Computed values

Within r2SCAN, YbNi2P2 (Fmmm, #69) is found to have a lattice parameter a of 5.423 Å, a b of 5.427 Å, a cell parameter along the c axis of 9.320 Å, a density of 8.533 g cm⁻³, a mean distance to the closest neighbouring atom of 2.393 Å and an average distance between P and its 5 nearest neighbours of 2.262 Å.
Within r2SCAN, Zn incorporated on the Ag sublattice (ZnAg) (4-fold site) in YAg6Al4 (P-6m2, #187) (1/18 substitution) is found to have a lattice parameter a of 7.350 Å, a cell parameter along the c axis of 4.230 Å, a ⟨d⟩ from the doped site to its 4 NNs of 2.616 Å and a ΔV_atom/V_atom of -0.504 %.
Bi incorporated on the P sublattice (BiP) in K2BaMgP2O8 (P-3m1, #164) (1/6 substitution) was studied in r2SCAN, where its lattice parameter a equals 5.536 Å, its cell parameter along the c axis equals 7.296 Å, its ⟨d⟩ from the doped site to its 4 NNs equals 1.969 Å and its ΔV_atom/V_atom equals 5.015 %.
TaTi2W4Cr (C2/m, #12) was studied in r2SCAN, where its lattice parameter a equals 7.768 Å, its b equals 4.472 Å, its cell parameter along the c axis equals 7.649 Å, its density equals 14.13 g cm⁻³, its mean distance to the closest neighbouring atom equals 2.645 Å and its average distance between Ti and its 14 nearest neighbours equals 2.926 Å.